DFT results

Within DFT-LDA, Be substituting for Al in delafossite CuAlO2 (R-3m) (1 in 7) (remark: doubtful: it includes the strain energy of another functional's geometry) is found to have a substitution energy of 2.86 eV.
The P_S defect in Al2SSe2 (I41md, #109) (sublattice concentration 1/6) was studied in DFT-LDA (remark: doubtful: it includes the strain energy of another functional's geometry), where its substitution energy equals 2.76 eV.
The S_O defect (next to 2 Ir and 1 Mg) in MgIrO4 (Pnc2, #30) (sublattice concentration 1/16) was studied in DFT (r2SCAN) (remark: doubtful), where its substitution energy equals 1.78 eV.
Within DFT (r2SCAN), the Mo_Mn defect (next to 1 Fe, 1 Mn, 8 Ni and 2 Pt) in Mn2Fe3Pt3Ni8 (Pm, #6) (sublattice concentration 1/4) is found to have a substitution energy of 1.17 eV.
Within hybrid DFT (HSE06), the Na_Ag defect in lunar caustic (P21212, #18) (sublattice concentration 1/8) (remark: doubtful: it includes the strain energy of another functional's geometry) is found to have a substitution energy of -3.32 eV.
Within DFT (r2SCAN), the F_O defect (5-fold site) in Sr2CrNbO6 (C2/m, #12) (sublattice concentration 1/18) (remark: not the ground state) is found to have a substitution energy of 0.37 eV.
The Al_Fe defect in BaLa2FeS5 (I4/mcm, #140) (sublattice concentration 1/4) was studied in DFT (PBEsol) (remark: doubtful: it relaxed to a cell whose proportions differ from the given one's by over 8%), where its substitution energy equals -1.63 eV.
The Ta_Zn defect in kesterite-type copper zinc tin sulphide (sublattice concentration 1/5) was studied in optB86b-vdW (remark: doubtful: it includes the strain energy of another functional's geometry), where its substitution energy equals 1.31 eV.
Within PET-OMat-S (machine-learned potential), the W_Ti defect in TiRh2Sn (I4/mmm, #139) (sublattice concentration 1/8) is found to have a substitution energy of 2.65 eV.
The I_Se defect (site 4 of 7) in Ta2Mo2SSe7 (Pm, #6) (sublattice concentration 1/14) was studied in r2SCAN+D3(BJ), where its substitution energy equals 0.12 eV.
Within DFT (PBEsol), the Zn_Ni defect in Y2CoNiO6 (R-3, #148) (sublattice concentration 1/4) (remark: doubtful) is found to have a substitution energy of -0.90 eV.
Zn substituting for Pd in LaPdP (P63/mmc) (1 in 8) was studied in DFT (r2SCAN), where its substitution energy equals 1.55 eV.